Calculations on rutile TiO2 with 1 Ge for Ti in 8 formula units ((110) film clamped to the lattice of MoO2, space group Cm, the ideal rutile cell's axes a ≤ b, single domain at 0 K and fixed strain) with DFT (LDA) (remark: the same calculation in r2SCAN+rVV10 missed its lab check; for one orientation of the dopants; the cell is polar, so this may be a frozen ferroelectric's response; undoped rutile TiO2 comes out much too soft) yield an average static dielectric constant of 56.4, a static out-of-plane permittivity of 54.7, a static k-value in the a direction of 46.7, an ε_b(0) of 46.7 and a static dielectric tensor component ε_cc of 75.8. With DFT (LDA), we obtain for anatase-phase TiO2 with 2 Ti replaced by La and 2 O replaced by F in a cell of 8 formula units (lowest arrangement found, stress-free, space group P-1, the ideal anatase cell's axes a ≤ b, single domain at 0 K and fixed strain) (remark: the same calculation in r2SCAN+rVV10 missed its lab check; the anatase cell is partly reconstructed) an average static dielectric constant of 38.1, a static k-value in the a direction of 29.0, an ε_b(0) of 55.8 and a static dielectric tensor component ε_cc of 29.4. Calculations on ZrO2 (Pca2₁) doped with Ti at 3.12% of the cation sublattice (stress-free, one quasi-random Zr31TiO64 cell) with DFT (r2SCAN) yield a mean static dielectric constant at fixed strain of 27.3, a clamped static relative permittivity along a (long axis) of 22.6, a static dielectric constant along b at fixed strain of 29.6 and an ε_cc(0) at fixed strain, c being the polar axis of 29.6. Calculations on monoclinic P21/c Hf0.5Zr0.5O2 with 6.25% cation-site Be doping and 3.12% of O sites vacant for charge compensation (stress-free, one quasi-random Hf15Zr15Be2O62 cell) with DFT-PBEsol yield a mean static dielectric constant at fixed strain of 17.9, an ε_min^S (static, smallest principal value) of 15.4, an intermediate principal static dielectric constant at constant strain of 18.5 and a largest principal static dielectric constant at fixed strain of 19.9. Calculations on ZrO2 (Pca2₁) doped with Ti at 6.25% of the cation sublattice ((111) film at 0% biaxial strain, one quasi-random Zr30Ti2O64 cell) with DFT-PBEsol (remark: not checked against measurements) yield a mean static dielectric constant at fixed strain of 29.0, an out-of-plane static dielectric constant at fixed strain of 28.5, an orientationally averaged ε_∞ of 5.65, a clamped static relative permittivity along a (long axis) of 24.3, a static dielectric constant along b at fixed strain of 31.9 and an ε_cc(0) at fixed strain, c being the polar axis of 30.6. Calculations on TiO2 in the rutile structure with Ti partially replaced by Al and Sb (4 and 4, respectively, in 8 formula units) (lowest arrangement found, stress-free, space group P-421m, the ideal rutile cell's axes a ≤ b, single domain at 0 K and fixed strain) with DFT-PBEsol (remark: the same calculation in r2SCAN+rVV10 missed its lab check; undoped rutile TiO2 comes out much too soft) yield an average static dielectric constant of 11.4, a static k-value in the a direction of 12.3, an ε_b(0) of 12.3 and a static dielectric tensor component ε_cc of 9.65. With r²SCAN+rVV10, we obtain for barium-doped tetragonal HfO2 (space group P42/nmc) with Ba on 3.12% of its cation sites and compensating vacancies on 1.56% of its O sites (clamped to the polar phase's (111) plane at 0% biaxial strain, in its own lowest orientation, one quasi-random Hf31BaO63 cell) (remark: this method missed its lab check; the tetragonal cell is distorted, and is tetragonal only on average) a mean static dielectric constant at fixed strain of 29.0, a clamped static out-of-plane κ for a fourfold axis about 55° to the film normal of 28.4, an ε_min^S (static, smallest principal value) of 25.1, an intermediate principal static dielectric constant at constant strain of 27.7 and a largest principal static dielectric constant at fixed strain of 34.1. Calculations on perovskite SrTiO3 with 1 Ba for Sr in 4 formula units ((001) film at +2% biaxial strain, space group Pm, pseudocubic axes a ≤ b, single domain at 0 K and fixed strain) with DFT (LDA) (remark: the same calculation in r2SCAN+rVV10 missed its lab check; functionals give different space groups; for one orientation of the dopants; the cell is polar, so this may be a frozen ferroelectric's response; omits the quantum motion that keeps real SrTiO3 non-polar) yield an average static dielectric constant of 73.2, a static out-of-plane permittivity of 89.3, a static k-value in the a direction of 63.0, an ε_b(0) of 67.4 and a static dielectric tensor component ε_cc of 89.3. Calculations on polar orthorhombic (Pca2_1) ZrO2, Gd on 6.25% of cation sites, Ti on 3.12% of cation sites, compensating O vacancies on 1.56% of O sites (stress-free, one quasi-random Zr29Gd2TiO63 cell) with r²SCAN+rVV10 yield a mean static dielectric constant at fixed strain of 27.5, a clamped static relative permittivity along a (long axis) of 21.9, a static dielectric constant along b at fixed strain of 27.6 and an ε_cc(0) at fixed strain, c being the polar axis of 32.8. Calculations on polar Pca2₁ Hf0.5Zr0.5O2 containing Gd on 6.25% of cation sites together with compensating O-site vacancies on 1.56% of O sites ((001) film at -2% biaxial strain, one quasi-random Hf15Zr15Gd2O63 cell) with DFT (LDA) (remark: not checked against measurements) yield a mean static dielectric constant at fixed strain of 22.1, an out-of-plane static dielectric constant at fixed strain of 24.6, an orientationally averaged ε_∞ of 5.28, a clamped static relative permittivity along a (long axis) of 18.9, a static dielectric constant along b at fixed strain of 22.9 and an ε_cc(0) at fixed strain, c being the polar axis of 24.6. Calculations on Si/Sn co-doped tetragonal ZrO2 (P42/nmc) with 6.25% Si and 6.25% Sn on the cation sites (stress-free, one quasi-random Zr28Si2Sn2O64 cell) with hybrid DFT (HSE06) (remark: the same calculation in r2SCAN+rVV10 missed its lab check; the tetragonal cell is distorted, and is tetragonal only on average; the cell is held, and may deform if free) yield a mean static dielectric constant at fixed strain of 37.2, an ε_min^S (static, smallest principal value) of 18.4, an intermediate principal static dielectric constant at constant strain of 41.2 and a largest principal static dielectric constant at fixed strain of 52.0. Calculations on rutile TiO2 with 1 Ti replaced by Ge in a supercell of 8 formula units ((110) film at -2% biaxial strain, space group C2/m, the ideal rutile cell's axes a ≤ b, single domain at 0 K and fixed strain) with DFT-PBEsol (remark: the same calculation in r2SCAN+rVV10 missed its lab check; for one orientation of the dopants; undoped rutile TiO2 comes out much too soft) yield an average static dielectric constant of 59.4, a static out-of-plane permittivity of 65.2, a static k-value in the a direction of 56.0, an ε_b(0) of 56.0 and a static dielectric tensor component ε_cc of 66.2. With DFT (r2SCAN), we obtain for tetragonal (P42/nmc) HfO2 (clamped to the polar phase's (001) plane at +1% biaxial strain, in its own lowest orientation) (remark: the same calculation in r2SCAN+rVV10 missed its lab check; linear only in small fields; functionals disagree widely) a mean static dielectric constant at fixed strain of 363.5, a strain-clamped static relative permittivity normal to the film, fourfold axis perpendicular to the film normal of 488.8, an ε_min^S (static, smallest principal value) of 16.3, an intermediate principal static dielectric constant at constant strain of 486.7 and a largest principal static dielectric constant at fixed strain of 587.3. Calculations on rutile-structured TiO2 with Al-for-Ti and F-for-O substitutions (1 and 1, respectively, per 8-f.u. supercell) (lowest arrangement found, (101) film clamped to the lattice of IrO2, space group P1, the ideal rutile cell's axes, single domain at 0 K and fixed strain) with r²SCAN+rVV10 with PBEsol's Born charges and ε∞ (remark: this method missed its lab check; for one orientation of the dopants; undoped rutile TiO2 comes out much too soft) yield an average static dielectric constant of 89.4, a static out-of-plane permittivity of 96.9, a static k-value in the a direction of 85.5, an ε_b(0) of 71.5 and a static dielectric tensor component ε_cc of 111. With DFT-PBEsol, we obtain for magnesium-doped tetragonal Hf0.5Zr0.5O2 (space group P42/nmc) with Mg on 3.12% of its cation sites and compensating vacancies on 1.56% of its O sites (clamped to the polar phase's (111) plane at +1% biaxial strain, in its own lowest orientation, one quasi-random Zr16Hf15MgO63 cell) (remark: the same calculation in r2SCAN+rVV10 missed its lab check; the tetragonal cell is distorted, and is tetragonal only on average) a mean static dielectric constant at fixed strain of 37.1, a clamped static out-of-plane κ for a fourfold axis about 55° to the film normal of 33.3, an ε_min^S (static, smallest principal value) of 21.2, an intermediate principal static dielectric constant at constant strain of 41.5 and a largest principal static dielectric constant at fixed strain of 48.5. With DFT (r2SCAN), we obtain for neodymium-doped tetragonal HfO2 (space group P42/nmc) with Nd on 6.25% of its cation sites and compensating vacancies on 1.56% of its O sites (clamped to the polar phase's (111) plane at -2% biaxial strain, in its own lowest orientation, one quasi-random Hf30Nd2O63 cell) (remark: the same calculation in r2SCAN+rVV10 missed its lab check; the tetragonal cell is distorted, and is tetragonal only on average; linear only in small fields) a mean static dielectric constant at fixed strain of 40.6, a clamped static out-of-plane κ for a fourfold axis about 55° to the film normal of 55.6, an ε_min^S (static, smallest principal value) of 23.6, an intermediate principal static dielectric constant at constant strain of 31.5 and a largest principal static dielectric constant at fixed strain of 66.7. Calculations on ZrO2 (Pca2₁) doped with Ce at 6.25% of the cation sublattice ((001) film at +2% biaxial strain, one quasi-random Zr30Ce2O64 cell) with r²SCAN+rVV10 (remark: not checked against measurements) yield a mean static dielectric constant at fixed strain of 28.9, an out-of-plane static dielectric constant at fixed strain of 30.7, an orientationally averaged ε_∞ of 5.18, a clamped static relative permittivity along a (long axis) of 23.4, a static dielectric constant along b at fixed strain of 32.5 and an ε_cc(0) at fixed strain, c being the polar axis of 30.7. Calculations on polar orthorhombic (Pca21) Hf0.5Zr0.5O2 with Sc on 12.5% of the cation sites and Nb on 12.5% of the cation sites (stress-free, one quasi-random Hf12Zr12Sc4Nb4O64 cell) with DFT (LDA) yield a mean static dielectric constant at fixed strain of 24.4, a clamped static relative permittivity along a (long axis) of 21.8, a static dielectric constant along b at fixed strain of 26.7 and an ε_cc(0) at fixed strain, c being the polar axis of 24.6. Calculations on monoclinic P21/c ZrO2 with 6.25% cation-site Sc doping and 1.56% of O sites vacant for charge compensation (clamped to the polar phase's (111) plane at +2% biaxial strain, in its own lowest orientation, one quasi-random Zr30Sc2O63 cell) with DFT (LDA) (remark: not checked against measurements) yield a mean static dielectric constant at fixed strain of 20.5, a clamped out-of-plane static dielectric constant, long axis tilted ~55° and 2-fold axis ~55° from the film normal, the normal lying within the obtuse angle of 21.0, an orientationally averaged ε_∞ of 5.41, an ε_min^S (static, smallest principal value) of 17.8, an intermediate principal static dielectric constant at constant strain of 21.4 and a largest principal static dielectric constant at fixed strain of 22.3. Calculations on tetragonal (P42/nmc) Hf0.5Zr0.5O2 with Ce on 6.25% of the cation sites (clamped to the polar phase's (111) plane at +3% biaxial strain, in its own lowest orientation, one quasi-random Hf15Zr15Ce2O64 cell) with DFT (r2SCAN) (remark: the same calculation in r2SCAN+rVV10 missed its lab check; the tetragonal cell is distorted, and is tetragonal only on average) yield a mean static dielectric constant at fixed strain of 27.5, a clamped static out-of-plane κ for a fourfold axis about 55° to the film normal of 25.3, an ε_min^S (static, smallest principal value) of 20.5, an intermediate principal static dielectric constant at constant strain of 29.6 and a largest principal static dielectric constant at fixed strain of 32.3. Calculations on polar Pca2₁ HfO2 containing Sr on 3.12% of cation sites together with compensating O-site vacancies on 1.56% of O sites ((111) film at -2% biaxial strain, one quasi-random Hf31SrO63 cell) with DFT (LDA) (remark: not checked against measurements) yield a mean static dielectric constant at fixed strain of 20.4, an out-of-plane static dielectric constant at fixed strain of 21.9, an orientationally averaged ε_∞ of 5.12, a clamped static relative permittivity along a (long axis) of 18.2, a static dielectric constant along b at fixed strain of 21.5 and an ε_cc(0) at fixed strain, c being the polar axis of 21.4. Calculations on anatase TiO2 with 2 Ca for Ti and 2 O vacancies in 8 formula units (lowest arrangement found, stress-free, space group P-1, the ideal anatase cell's axes a ≤ b, single domain at 0 K and fixed strain) with r²SCAN+rVV10 with PBEsol's Born charges and ε∞ (remark: this method missed its lab check; the anatase cell is probably only metastable; the anatase cell is partly reconstructed) yield an average static dielectric constant of 13.7, a static k-value in the a direction of 13.3, an ε_b(0) of 11.4 and a static dielectric tensor component ε_cc of 16.4. With r²SCAN+rVV10 with PBEsol's Born charges and ε∞, we obtain for perovskite BaTiO3 with 1 Ti replaced by Y and 1 O by F in a supercell of 8 formula units (lowest arrangement found, stress-free, space group P1, pseudocubic axes a ≤ b ≤ c, single domain at 0 K and fixed strain) (remark: this method missed its lab check; the cell is polar, so this may be a frozen ferroelectric's response) an average static dielectric constant of 30.6, a static k-value in the a direction of 32.8, an ε_b(0) of 28.3 and a static dielectric tensor component ε_cc of 30.7. With DFT (r2SCAN), we obtain for cation-codoped polar orthorhombic ZrO2 containing Al (6.25% of cation sites) and Ta (6.25% of cation sites) ((001) film at -2% biaxial strain, one quasi-random Zr28Al2Ta2O64 cell) (remark: not checked against measurements) a mean static dielectric constant at fixed strain of 25.0, an out-of-plane static dielectric constant at fixed strain of 28.8, an orientationally averaged ε_∞ of 5.00, a clamped static relative permittivity along a (long axis) of 20.7, a static dielectric constant along b at fixed strain of 25.5 and an ε_cc(0) at fixed strain, c being the polar axis of 28.8. With DFT-PBEsol, we obtain for polar orthorhombic (Pca21) HfO2 with La on 12.5% of the cation sites, Ti on 6.25% of the cation sites and compensating vacancies on 3.12% of the O sites (stress-free, one quasi-random Hf26La4Ti2O62 cell) (remark: the polar phase is strongly distorted) a mean static dielectric constant at fixed strain of 27.4, a clamped static relative permittivity along a (long axis) of 22.9, a static dielectric constant along b at fixed strain of 28.5 and an ε_cc(0) at fixed strain, c being the polar axis of 30.9. Calculations on tetragonal (P42/nmc) HfO2 with Mo on 6.25% of the cation sites and compensating vacancies on 3.12% of the cation sites (stress-free, one quasi-random Hf29Mo2O64 cell) with DFT (LDA) (remark: the same calculation in r2SCAN+rVV10 missed its lab check; the tetragonal cell is distorted, and is tetragonal only on average) yield a mean static dielectric constant at fixed strain of 40.3, an ε_min^S (static, smallest principal value) of 24.9, an intermediate principal static dielectric constant at constant strain of 42.4 and a largest principal static dielectric constant at fixed strain of 53.5. Calculations on defective SrTiO3 (perovskite, 4 f.u. cell, 1 Ti vacancy + 2 O vacancies) (lowest arrangement found, stress-free, space group P1, pseudocubic axes a ≤ b ≤ c, single domain at 0 K and fixed strain) with DFT-PBEsol (remark: the same calculation in r2SCAN+rVV10 missed its lab check; functionals disagree on whether it's polar; the cell is polar, so this may be a frozen ferroelectric's response; omits the quantum motion that keeps real SrTiO3 non-polar) yield an average static dielectric constant of 45.3, a static k-value in the a direction of 36.1, an ε_b(0) of 23.1 and a static dielectric tensor component ε_cc of 76.6. With DFT (r2SCAN), we obtain for polar orthorhombic (Pca21) ZrO2 with Sn on 25% of the cation sites (stress-free, one quasi-random Zr24Sn8O64 cell) a mean static dielectric constant at fixed strain of 26.3, a clamped static relative permittivity along a (long axis) of 18.0, a static dielectric constant along b at fixed strain of 27.0 and an ε_cc(0) at fixed strain, c being the polar axis of 33.8. Calculations on yttrium-doped tetragonal HfO2 (space group P42/nmc) with Y on 6.25% of its cation sites and compensating vacancies on 1.56% of its O sites (clamped to the polar phase's (001) plane at 0% biaxial strain, in its own lowest orientation, one quasi-random Hf30Y2O63 cell) with DFT-PBEsol (remark: the same calculation in r2SCAN+rVV10 missed its lab check; the tetragonal cell is distorted, and is tetragonal only on average; linear only in small fields) yield a mean static dielectric constant at fixed strain of 30.3, a strain-clamped static relative permittivity normal to the film, fourfold axis perpendicular to the film normal of 32.1, an ε_min^S (static, smallest principal value) of 22.0, an intermediate principal static dielectric constant at constant strain of 29.6 and a largest principal static dielectric constant at fixed strain of 39.2. With r²SCAN+rVV10, we obtain for tetragonal (P42/nmc) ZrO2 (clamped to the polar phase's (011) plane at -2% biaxial strain, in its own lowest orientation) (remark: this method missed its lab check; functionals disagree widely) a mean static dielectric constant at fixed strain of 56.8, a strain-clamped static relative permittivity normal to the film, fourfold axis perpendicular to the film normal of 113.2, an ε_min^S (static, smallest principal value) of 18.4, an intermediate principal static dielectric constant at constant strain of 38.8 and a largest principal static dielectric constant at fixed strain of 113.2. Calculations on cation-codoped polar orthorhombic ZrO2 containing Ba (3.12% of cation sites) and Ta (6.25% of cation sites) (stress-free, one quasi-random Zr29Ta2BaO64 cell) with hybrid DFT (HSE06) yield a mean static dielectric constant at fixed strain of 26.7, a clamped static relative permittivity along a (long axis) of 22.4, a static dielectric constant along b at fixed strain of 29.7 and an ε_cc(0) at fixed strain, c being the polar axis of 28.0. With DFT (r2SCAN), we obtain for cation-codoped polar orthorhombic Hf0.5Zr0.5O2 containing Ca (6.25% of cation sites) and Nb (12.5% of cation sites) (stress-free, one quasi-random Hf13Zr13Nb4Ca2O64 cell) a mean static dielectric constant at fixed strain of 26.7, a clamped static relative permittivity along a (long axis) of 22.6, a static dielectric constant along b at fixed strain of 29.5 and an ε_cc(0) at fixed strain, c being the polar axis of 28.0.